Simulation summary

Compound, Symmetry, Case, Theory, Remark, Result
ZnSiN2, R3m, -, PBE+D3, -, calculated band gap 0.7 eV
PbAl2O4, Cc, lattice parameters set to PbGa2O4 values, PBE, -, calculated band gap 4.0 eV
Al2TaNbO8, C2/m, -, PBE, -, electron effective mass 0.87 electron masses
W3MoSe8, P-6m2, -, PBEsol, -, hole mass (harmonic mean over directions) 0.864 m_e
Mg2SiSe6S, -, "freestanding sheet, under an in-plane biaxial strain of -0.75%", HSE06, "doubtful: the cells may differ in a second way, such as a distortion that only some of them made, so their differences needn't come from the stated change", calculated smallest direct gap 1.864 eV
LiBS2, P3m1, -, HSE06, -, calculated band gap 1.6 eV
InGaAl2N4, P3m1, +1% biaxial strain parallel to (11-20), PBEsol, -, electron effective mass 0.21 electron masses
TaC, P6_3/mmc, -, r2SCAN, doubtful: it includes the strain energy of another functional's geometry, energy relative to the rocksalt structure 160.3 meV/atom
CrI2, P2_1, -, PBE+D3(BJ), doubtful: the gap is so narrow that the bands may be inverted, electron effective mass 0.88 electron masses
RhCuAl4, Cmmm, 15 GPa, PBEsol, -, calculated band gap 0.0 eV
MoTiB2, I4_1md, -, SevenNet-0 (machine-learned potential), -, formation energy -0.9 eV per atom
Mn2GaSi, Pmn2_1, spin polarization neglected, PBE, -, lattice constant a 3.968 Å; lattice constant b 5.364 Å; lattice constant c 4.634 Å; density 6.992 g/cm³; mean distance to the nearest neighbour 2.364 Å